Calculated properties

When LiPdGa (Pnma) is calculated with DFT-r2SCAN, the net magnetic moment is 0.00 μB per atom. When ordered Na₂.₅Li₀.₅Bi (P4/mmm, No. 123) is calculated with r2SCAN+rVV10, the density is 4.28 g/cm³ and the cohesive energy is 2.01 eV/atom.